Simulation summary

Compound & Case & Method & Remark & Core-level Mo 3d5/2 binding energy (from the Fermi level, calibrated to one measured line) [eV] & Core-level Mo 3d5/2 binding-energy shift (relative to the substrate's own line) [eV] \\
\hline
clean Mo(110) & surface Mo atom (bonded to 10 Mo, and to C of the adsorbate; level with the adsorbate-free surface's top heavy atom; one of 3 alike) beside the adsorbed product of the step AlMe3 → AlMe2* + Me*, coverage 0.89 per nm² & PBEsol ΔSCF on r2SCAN+rVV10 geometries & its lab check passed, but had no case like this; the product may have lower forms & 227.71 & -0.18 \\